Ag2GeO3 (P212121, no. 19) / HSE06 + SOC / undoped Seebeck coefficient with scattering by density of states (900 K) -732 μV/K
Sc2Rh5GaB2 (P4/mbm, no. 127) / r2SCAN + SOC (remark: The undoped crystal's own electrons and holes change the coefficient by 10 μV/K or more up to 10²¹ per cm³ at 300 K, up to 10²¹ at 600 K and up to 10²¹ at 900 K, and the second set's often at heavier doping and lower temperature too. Those values hang on the overlap, and on giving electrons and holes the same relaxation time. r2SCAN can close a real gap. HSE06 gives these bands no gap) / undoped Seebeck coefficient with scattering by density of states (300 K) -6 μV/K / undoped Seebeck coefficient with scattering by density of states (600 K) -9 μV/K / undoped Seebeck coefficient with scattering by density of states (900 K) -9 μV/K
KAuCl4 (P21/c) / r2SCAN + SOC (remark: The undoped crystal's own electrons and holes change the coefficient by 10 μV/K or more up to 10¹⁸ per cm³ at 900 K, and the second set's often at heavier doping and lower temperature too. Those values hang on the gap, and on giving electrons and holes the same relaxation time. r2SCAN usually makes a gap too narrow. HSE06 gives these bands a gap of 2.59 eV; The holes are so heavy that they may hop rather than move in bands, which the calculation assumes) / undoped Seebeck coefficient with scattering by density of states (900 K) -844 μV/K
CaAu2SnSe4 (I222, no. 23) / r2SCAN + SOC / undoped Seebeck coefficient with scattering by density of states (600 K) -505 μV/K / undoped Seebeck coefficient with scattering by density of states (900 K) -116 μV/K
BaAu2SnS4 (I222) / r2SCAN + SOC (remark: The undoped crystal's own electrons and holes change the coefficient by 10 μV/K or more up to 10¹⁸ per cm³ at 900 K, and the second set's often at heavier doping and lower temperature too. Those values hang on the gap, and on giving electrons and holes the same relaxation time. r2SCAN usually makes a gap too narrow. HSE06 gives these bands a gap of 1.46 eV) / undoped Seebeck coefficient with scattering by density of states (600 K) -428 μV/K / undoped Seebeck coefficient with scattering by density of states (900 K) -228 μV/K
AlSiTe (R-3m, no. 166) / HSE06 + SOC / undoped Seebeck coefficient with scattering by density of states (900 K) 706 μV/K
Bi3O2S3 (I4/mmm, no. 139) / HSE06 + SOC / undoped Seebeck coefficient with scattering by density of states (300 K) -630 μV/K / undoped Seebeck coefficient with scattering by density of states (600 K) -361 μV/K / undoped Seebeck coefficient with scattering by density of states (900 K) -254 μV/K
NdPdBi (F-43m) / HSE06 / undoped Seebeck coefficient with scattering by density of states (300 K) 540 μV/K / undoped Seebeck coefficient with scattering by density of states (600 K) 283 μV/K / undoped Seebeck coefficient with scattering by density of states (900 K) 196 μV/K
half-Heusler ThPtSn / r2SCAN + SOC (remark: The undoped crystal's own electrons and holes change the coefficient by 10 μV/K or more up to 10¹⁸ per cm³ at 600 K and up to 10¹⁹ at 900 K, and the second set's often at heavier doping and lower temperature too. Those values hang on the gap, and on giving electrons and holes the same relaxation time. HSE06 gives these bands a gap of 0.95 eV) / undoped Seebeck coefficient with scattering by density of states (600 K) 39 μV/K / undoped Seebeck coefficient with scattering by density of states (900 K) 75 μV/K
Sn3S4 (R-3m) / HSE06 + SOC / undoped Seebeck coefficient with scattering by density of states (300 K) -11 μV/K / undoped Seebeck coefficient with scattering by density of states (600 K) 0 μV/K / undoped Seebeck coefficient with scattering by density of states (900 K) 10 μV/K
BaRh2Ge2 (I4/mmm, no. 139) / r2SCAN + SOC (remark: The undoped crystal's own electrons and holes change the coefficient by 10 μV/K or more up to 10²¹ per cm³ at 300 K, up to 10²¹ at 600 K and up to 10²¹ at 900 K, and the second set's often at heavier doping and lower temperature too. Those values, of which some even have their sign reversed, hang on the overlap, and on giving electrons and holes the same relaxation time. HSE06 gives these bands no gap) / undoped Seebeck coefficient with scattering by density of states (300 K) 2 μV/K / undoped Seebeck coefficient with scattering by density of states (600 K) 5 μV/K / undoped Seebeck coefficient with scattering by density of states (900 K) 8 μV/K
BaAgSb (P63/mmc, no. 194) / HSE06 + SOC / undoped Seebeck coefficient with scattering by density of states (300 K) 546 μV/K / undoped Seebeck coefficient with scattering by density of states (600 K) 278 μV/K / undoped Seebeck coefficient with scattering by density of states (900 K) 188 μV/K
ZnInAsTe (R3m) / r2SCAN + SOC (remark: The undoped crystal's own electrons and holes change the coefficient by 10 μV/K or more up to 10¹⁸ per cm³ at 600 K and up to 10¹⁹ at 900 K, and the second set's often at heavier doping and lower temperature too. Those values hang on the gap, and on giving electrons and holes the same relaxation time. r2SCAN usually makes a gap too narrow. HSE06 gives these bands a gap of 0.81 eV) / undoped Seebeck coefficient with scattering by density of states (300 K) -818 μV/K / undoped Seebeck coefficient with scattering by density of states (600 K) -396 μV/K / undoped Seebeck coefficient with scattering by density of states (900 K) -258 μV/K
WN2 (Fd-3m, no. 227) / HSE06 + SOC / undoped Seebeck coefficient with scattering by density of states (900 K) -710 μV/K
BaGaSnH (P3m1, no. 156) / HSE06 + SOC / undoped Seebeck coefficient with scattering by density of states (600 K) 211 μV/K / undoped Seebeck coefficient with scattering by density of states (900 K) 178 μV/K
CoAuSe2 (R-3m, no. 166) / HSE06 + SOC / undoped Seebeck coefficient with scattering by density of states (300 K) 517 μV/K / undoped Seebeck coefficient with scattering by density of states (600 K) 270 μV/K / undoped Seebeck coefficient with scattering by density of states (900 K) 187 μV/K
SrInAsO (P63mc) / r2SCAN + SOC / undoped Seebeck coefficient with scattering by density of states (900 K) -722 μV/K
Ag2CuAsO4 (P1) / HSE06 + SOC / undoped Seebeck coefficient with scattering by density of states (600 K) -924 μV/K / undoped Seebeck coefficient with scattering by density of states (900 K) -629 μV/K
Rb2TeSe4 (C2/m) / HSE06 + SOC / undoped Seebeck coefficient with scattering by density of states (900 K) -704 μV/K
Sn3As2Te2S4 (R-3m) / HSE06 + SOC / undoped Seebeck coefficient with scattering by density of states (300 K) -270 μV/K / undoped Seebeck coefficient with scattering by density of states (600 K) -132 μV/K / undoped Seebeck coefficient with scattering by density of states (900 K) -86 μV/K
Mg2TiTa2N6 (C2/m, no. 12) / HSE06 + SOC / undoped Seebeck coefficient with scattering by density of states (900 K) -244 μV/K
KSe3 (C2) / HSE06 + SOC / undoped Seebeck coefficient with scattering by density of states (600 K) -134 μV/K / undoped Seebeck coefficient with scattering by density of states (900 K) -18 μV/K
CaBi2Te4 (R-3m, no. 166) / HSE06 + SOC / undoped Seebeck coefficient with scattering by density of states (300 K) -246 μV/K / undoped Seebeck coefficient with scattering by density of states (600 K) -148 μV/K / undoped Seebeck coefficient with scattering by density of states (900 K) -103 μV/K
Ca3Al2As4 (C2/c) / r2SCAN + SOC / undoped Seebeck coefficient with scattering by density of states (900 K) 706 μV/K